Calculated properties

loss of one I atom from adsorbed SiI<sub>2</sub>CH<sub>3</sub> to the surface, forming SiICH<sub>3</sub>* and I*, on Si-terminated TiSi<sub>2</sub> (C54) (111) by r2SCAN+rVV10//rev-vdW-DF2 (remark: the same calculation in rev-vdW-DF2 missed its lab check) → activation energy from the adsorbed reactant 0.09 eV
monoclinic HfZrO<sub>4</sub> (space group Pc, monoclinic), F<sub>O</sub>, polar orthorhombic phase, Hf and Zr in alternate (001) planes, charge 0, spin 1/2, on the O site with 1 Hf and 2 Zr at a mean 2.11 Å, about C1 symmetry, nucleus: F with 2 Zr at 2.20 to 2.30 Å, 1 Hf at 2.23 Å and 1 O at 2.47 Å, part of the defect, 2.2 Å from the atom with the most spin by HSE (remark: in a test radical the isotropic part was over 25% off the all-electron value) → smallest-magnitude ¹⁹F HFC tensor principal component -10.9 MHz, ¹⁹F principal hyperfine coupling constant (intermediate in magnitude) 11.4 MHz, largest-magnitude principal value of the ¹⁹F hyperfine tensor -11.9 MHz, core-polarisation correction to a<sub>iso</sub>(¹⁹F) -1.48 MHz
Cl2 adsorbed on chlorinated rutile TiO2(110), with 2.6 terminal Cl and 2.6 bridging Cl per nm², coverage 0.87 per nm², intact by rev-vdW-DF2//r2SCAN+rVV10 (remark: not checked against measurements; depends on the slab's thickness) → E<sub>ads</sub> (negative for stable adsorption) -0.74 eV
CH<sub>2</sub>NC(ads) → CHNC(ads) + H(ads) on the Rh(111) surface by r2SCAN+rVV10//rev-vdW-DF2 (remark: the same calculation in rev-vdW-DF2 missed its lab check; the slab's lower magnetic state isn't used) → activation energy from the adsorbed reactant 0.53 eV
gas-phase dissociative ionization e⁻ + Te(vinyl)Cl → Te(vinyl)⁺ + Cl + 2 e⁻ by PBE0-D3(BJ)//ωB97X-D3(BJ) (remark: not checked against measurements) → reaction threshold energy from thermochemistry at 0 K 10.83 eV
reaction cyclo[C(CH2CH3)CH(O)CHCHCHCH]* → PhEt* + O* on Ru(10-11), PhEt: ethylbenzene by rev-vdW-DF2 (remark: not checked against measurements) → energy change of the surface reaction, each species adsorbed on its own -1.27 eV
fluorinated (010)-oriented beta-phase Ga<sub>2</sub>O<sub>3</sub>, fluorine areal density 11.6×10¹⁴ cm⁻², reaction Ga(NH3)2* + 3 F* → Ga vacancy + GaF3(NH3)2(g) at a top Ga atom (originally bonded to 3 F and 2 O), lateral cell area of 1.37 nm² by RPBE//r2SCAN+rVV10 (remark: not checked against measurements; a state may be metastable; the surface is metastable, as it has a lower form) → energy cost of releasing the etch product from the surface into the gas phase 1.41 eV
gaseous CuHCl, name: chlorohydridocopper by PBE0-D3(BJ)//ωB97X-D3(BJ) (remark: not checked against measurements; the double hybrid and the other functionals disagree) → vertical electron affinity 3.34 eV, AEA 3.33 eV, vertical detachment energy of the anion 3.39 eV
Mo(CO)₂⁻ + NH₃⁺ ion-pair channel of gas-phase Mo(CO)₂(NH₃) under electron impact by ωB97M-V//ωB97X-D3(BJ) (remark: not checked against measurements; a ground state's spin is unsure) → reaction threshold energy from thermochemistry at 0 K 10.25 eV
baddeleyite (ZrO<sub>2</sub>), H<sub>i</sub>–O<sub>i</sub>, charge +1, on the O site with 3 Zr at 2.05 to 2.16 Å, atom: O with 1 O at 1.49 Å and 3 Zr at 2.21 to 2.23 Å, bonded to the defect's own O by r2SCAN ΔSCF (remark: such values missed their lab check) → O 1s BE shift referenced to the same crystallographic site in the pristine host 2.86 eV, O 1s XPS chemical shift vs. the mean of all oxygen sites in the defect-free crystal 2.63 eV, O 1s initial-state CLS vs. the equivalent site in defect-free bulk 2.69 eV, final-state term of the O 1s CLS (referenced to the equivalent site in the defect-free bulk) 0.17 eV
clean Ir(111), reaction BCl3 → BCl2* + Cl* (dissociative adsorption), 1.02 nm² slab cell by RPBE//r2SCAN+rVV10 (remark: r2SCAN+rVV10 missed its lab check on barriers) → transition-state energy relative to the adsorbed state 0.09 eV, TS energy vs. separated reactants 0.30 eV, reverse barrier 0.32 eV, overall activation energy, largest rise from any state to a later one 0.30 eV
monoclinic (P21/c) HfO2 with Er on 6.25% of the cation sites and compensating vacancies on 1.56% of the O sites, clamped to the polar phase's (001) plane at 0% biaxial strain, in its own lowest orientation, one quasi-random Hf30Er2O63 cell by r²SCAN (remark: not checked against measurements) → average low-frequency dielectric constant at constant strain 17.3, clamped static out-of-plane κ for the long axis along the film normal and the 2-fold axis in the film plane 15.0, ε<sub>∞</sub> (mean) 4.50, lowest principal static κ at fixed strain 14.6, intermediate principal value of the clamped static dielectric tensor 18.5, greatest principal value of the static relative permittivity tensor at zero strain change 18.8
single Pt adatom on the Al(111) surface by transition-state theory on RPBE with r2SCAN+rVV10's prefactor (remark: the same calculation in r2SCAN+rVV10 missed its lab check on barriers; only a scale, as the barrier is under 3 kT) → surface-diffusion hop rate per path, lowest-barrier direction, 250 °C 2.6e+11 s⁻¹, surface-diffusion hop rate per path, lowest-barrier direction, 400 °C 4.2e+11 s⁻¹
electron-induced loss of a singly charged bromine cation from gas-phase GeFBr leaving neutral GeF and 2 free electrons by CCSD(T)//ωB97X-D3(BJ) (remark: not checked against measurements) → reaction threshold energy from thermochemistry at 0 K 15.23 eV
gaseous Hf(NMe2)(OMe), name: (dimethylamido)(methoxo)hafnium by CCSD(T)//ωB97X-D3(BJ) (remark: not checked against measurements) → vertical IP 6.38 eV, adiabatic ionization energy (AIE) 6.07 eV
monoclinic HfO<sub>2</sub>, space group P21/c, doped with cadmium (9.38% of cation sites) and containing 4.69% compensating oxygen vacancies, stress-free, Hf<sub>29</sub>Cd<sub>3</sub>O<sub>61</sub> SQS supercell, one configuration by HSE06 on r2SCAN+rVV10 geometries (remark: not checked against measurements) → theoretical VBM–CBM gap (counting any defect levels) 4.7 eV